Calculations on the reaction Zn(C2H5)2(g) → ZnC2H5* + C2H5* (dissociative adsorption; ZnC2H5 goes to the As atom and C2H5 to the Ga atom) at the two atoms of one dimer (bare Ga and bare As) on clean GaAs(001)-c(4×4)α surface (the dimer is the middle one of its block, 1.28 nm² cell) with r2SCAN+rVV10 (remark: not checked against measurements) yield an adsorption energy before reaction (negative if bound) of -0.80 eV and an E_rxn (product vs. separated reactants) of -0.83 eV.

Calculations on Sc on Al's site next to Si on Al's site in wurtzite AlN [P63mc] (charge 0, spin 1/2, about C1 symmetry, nucleus: N with 4 Al at 1.86 to 1.90 Å, 3.58 Å from the atom with the most spin) with HSE06 yield a smallest-magnitude principal value of the ¹⁴N hyperfine tensor of 33.7 MHz, an intermediate-magnitude principal value of the ¹⁴N hyperfine tensor of 34.0 MHz, an A(¹⁴N) principal value (largest in magnitude) of 40.1 MHz and a core-polarization contribution to the ¹⁴N isotropic hyperfine coupling constant of -1.33 MHz.

Calculations on a 180°-twisted heterobilayer of SnS2 atop ZrS2 sliding from the stacking sequence AbC AcB to AbC BaC (sites lettered from the bottom, anions in capitals, strained to a common lattice) with rev-vdW-DF2 (remark: not checked against measurements) yield a τ_max for interlayer sliding out of AbC AcB stacking of 397 MPa.

With PBEsol ΔSCF on r2SCAN+rVV10 geometries, we obtain for a surface O atom (bonded to 2 Hf; accepting an H bond from N; 0.8 Å below the adsorbate-free surface's top heavy atom) beside reacted Sn(NMe2)4 (turned into C8H25N4Sn (with H from the slab, on Hf and O)) on (001)-oriented monoclinic HfO2 after surface hydroxylation (7.6 × 10¹⁴ OH/cm² in bridging sites) (coverage 0.95 per nm²) (remark: its lab check passed, but had no case like this; other products may be lower) an O 1s BE (vs. E_vac of the adsorbate-free surface, one-point calibration to experiment) of 534.61 eV and an O 1s CLS relative to the substrate component of -0.79 eV.

Calculations on the gas-phase dissociation ZrH(vinyl)3⁻ (rearranged) → Zr(vinyl)3 + H⁻ with ωB97M-V//ωB97X-D3(BJ) (remark: not checked against measurements) yield a ΔE_diss(0 K) of 2.67 eV.

With G0W0@ωB97X-D3(BJ)//ωB97X-D3(BJ), we obtain for gaseous MoO2Me (name: methyldioxomolybdenum) (remark: not checked against measurements) a BE of occupied level 1 (levels counted from the highest, degeneracies grouped) of 8.9 eV, a BE of occupied level 2 (levels counted from the highest, degeneracies grouped) of 11.0 eV, a BE of occupied level 3 (levels counted from the highest, degeneracies grouped) of 11.3 eV, a BE of occupied level 4 (levels counted from the highest, degeneracies grouped) of 12.4 eV, a BE of occupied level 5 (levels counted from the highest, degeneracies grouped) of 12.8 eV and a BE of occupied level 6 (levels counted from the highest, degeneracies grouped) of 13.1 eV.

Calculations on an O atom (bonded to C and Ti, and to Cu of the surface; one of 2 alike) of intact adsorbed Ti(OMe)4 on bare (111)-oriented copper surface (coverage 1.14 per nm²) with r2SCAN ΔSCF on r2SCAN+rVV10 geometries (remark: not checked against measurements) yield a core-level O 1s binding-energy shift (relative to O bonded to C and Ti in gaseous Ti(OMe)4, after adding the adsorbate-free surface's work function) of -0.42 eV, an initial-state part of the O 1s shift (relative to O bonded to C and Ti in gaseous Ti(OMe)4, after adding the adsorbate-free surface's work function) of 1.97 eV and a final-state (screening) part of the O 1s shift (relative to O bonded to C and Ti in gaseous Ti(OMe)4, after adding the adsorbate-free surface's work function) of -2.39 eV.

With PBEsol on HSE06 geometries, we obtain for the In–Ga complex (In_Sn–Ga_Sn) in cassiterite (tin dioxide) (charge -1, spin 1/2, about Cs symmetry, nucleus: In with 6 O at 2.11 to 2.28 Å, part of the defect, 2.28 Å from the atom with the most spin) an indium-115 quadrupole coupling constant eQV_zz/h of 131 MHz and a spin density integrated over the atom's Voronoi cell of -0.004 electrons.

Calculations on the aqueous cleavage of the Si-Si bond of SiH2-Si on an edge of a ten-atom cage cut from silicon and capped with H, as on a (100) face (a cluster model of silicon) by NH2O⁻ (3 further explicit waters, etchant at 1 mol/L, associative path) with B3LYP-D4/C-PCM (remark: this method missed its lab check) yield a Gibbs energy change at 25 °C on going from the structure at the foot of the ωB97M-V barrier to the one at its top of 50.6 kJ/mol.

Calculations on CH3NC(CH3)NCH2(ads) on the mixed Ni–Si termination of NiSi(010) (unit cell edges b < a < c) with rev-vdW-DF2 yield a minimum adsorbate–surface C–Si distance of 1.98 Å, a minimum adsorbate–surface N–Si distance of 1.84 Å, a length of the longest C-N bond within the adsorbed species of 1.48 Å and a C–C bond distance in the adsorbate of 1.50 Å.

With r2SCAN+rVV10, we obtain for the reaction 1/2 F2(g) → F(surface) on rearranged form of bare C54-TiSi2(001), after adsorbing 30.6 F per nm² (1.57 nm² cell) (remark: not checked against measurements; a rebuilt layer, which a real surface needn't reach) a cumulative average reaction energy up to this coverage, starting from zero of -4.25 eV and an interval-averaged reaction energy (coverage from 23.0/nm² to the current coverage) of -4.05 eV.

With DD-RSH-CAM, we obtain for an interstitial Ti atom in ordered In0.25Al0.75As [P-43m, cubic] (an ordered alloy) (remark: a lower state may be missing; a less sure level; this method missed its lab check on levels) a luminescence band width at 300 K for capture of an electron by the defect with charge +2 of 0.23 eV.